DFT results

WMo2Re2S10, sheet by DFT (PBE) → calculated band gap 0.4 eV
trigonal ZnMgAsCl in P3m1, P = 1.5 GPa by DFT (PBEsol) → volume 23 Å³/atom
Cd4SeSTe2 in Pm, +2.4% biaxial strain in the (001) plane by DFT (r2SCAN) → longest distance from S to its first shell of neighbours 2.663 Å, strain normal to the (001) plane -2.464 %
cubic Si3As4 in I-43d by AM05 → volume 21 Å³/atom
tetragonal SnTiCa2O6 in P4/mmm, P = 3 GPa by DFT (r2SCAN) → calculated band gap 2.4 eV
Li2GeWO6 in R-3, +2.4% biaxial strain in the (10-10) plane by PET-OMat-S (machine-learned potential) → energy relative to the unstrained cell 12.02 meV/atom, mean in-plane stress, positive in tension 7.875 GPa
rhombohedral Sc3GaZn2O8 in R-3m, at the lattice parameters of Zn2GaAl3O8 by DFT (PBEsol) → lowest optical phonon at the zone centre (negative if imaginary) -65.87 cm⁻¹, mean electronic relative permittivity 4.473, long-wavelength refractive index (mean over directions) 2.115, birefringence (extraordinary less ordinary index) -0.001
hexagonal SnIn2CdO6 in P-6m2 by MACE-MPA-0 (machine-learned potential) → shear modulus (Hill average) 16.81 GPa, Young's modulus (Hill average) 47.56 GPa, elastic constant C11 184.3 GPa, elastic constant C12 175.1 GPa, elastic constant C13 60.87 GPa, elastic constant C33 71.55 GPa
cubic Ti2PbSrO6 in Fm-3m by hybrid DFT (HSE06) → calculated band gap 3.2 eV [experiment: Pb0.5Sr0.5TiO3 (alloy): optical gap 3.55 eV (film)]
trigonal MoTaSe3Te in P3m1 by PBE+D3(BJ) → density of states within about 0.2 eV of the Fermi level 0.637 states/eV per atom
trigonal ReWS2Se2 in P3m1 by PBE+D3(BJ) → formation energy -0.5 eV/atom
BaSrZr2O6 in Pmm2, -3% uniaxial strain along [100], other dimensions held by PET-OMat-S (machine-learned potential) → energy relative to the unstrained cell 13.11 meV/atom, uniaxial stress, positive in tension -9.550 GPa
antifluorite dilithium selenide in Fm-3m by DFT (PBEsol) → lattice constant a 5.947 Å, density 2.933 g/cm³, mean distance to the nearest neighbour 2.575 Å [experiment: a = 6.002 Å (antifluorite), density 2.83 g/cm³ (fluorite, X-ray)]
Ge3S2Te3Se, sheet, on the lattice of Sn3S2Te3Se by DFT (PBEsol) (remark: doubtful) → density of states within about 0.2 eV of the Fermi level 0.262 states/eV per atom
tetragonal Mn2ScLiO4 in P4/mmm by SevenNet-l3i5 (machine-learned potential) (remark: not the ground state) → lowest optical phonon at the zone centre (negative if imaginary) -206.7 cm⁻¹
trigonal GaIn3Se3S in P3m1 by PET-OMAD-S+D3(BJ) (machine-learned potential) → volume 25 Å³/atom
orthorhombic Bi2NiFe in Cmmm, uniaxial strain ε = +1.2% along [100] by DFT (PBEsol) → magnetic moment 0.6 μB/atom
Cr2WMoN4 in Pmm2, +0.75% biaxial strain in the (001) plane by DFT (PBEsol) → magnetic moment 0.2 μB/atom
tetragonal NiHoSi4 in I4/mcm by DFT (PBE) → volume 17 Å³/atom
rhombohedral Au3FeZr2 in R-3m by EAM (force field) → shear modulus (Hill average) 41.53 GPa, Young's modulus (Hill average) 115.2 GPa, elastic constant C11 250.6 GPa, elastic constant C12 154.4 GPa, elastic constant C13 135.9 GPa, elastic constant C33 201.7 GPa
trigonal MoTaN in P3m1 by DFT (PBE) → formation energy -0.5 eV/atom
rhombohedral lithium selenogallate (LiGaSe2) in R3m, strained +3.6% in shear between [1-100] and [0001] by PET-OMAD-S (machine-learned potential) (remark: without LO-TO splitting) → highest zone-center phonon 435 cm-1
rock-salt PbTe in Fm-3m, -2% biaxial strain in the (001) plane by PBE0 → calculated smallest direct gap 1.594 eV [experiment: unstrained PbTe (rocksalt, Fm-3m): smallest direct gap 0.32 eV (300 K, direct)]
trigonal Zn5CdS6 in P3m1 by PBEsol+D3 → electron effective mass 0.16 m_e